compound, case, functional, remark, (+3/+1) charge transition level above the a-In2O3 VBM [eV]
Ti_In defect near the interface between amorphous HfO2 and the amorphous In2O3 beneath it, "in the amorphous In2O3, 3.0 Å away from interface 1", DFT-r2SCAN, one site in one model; the glass itself may hold the carrier; the same calculation in HSE06 missed its lab check, 0.56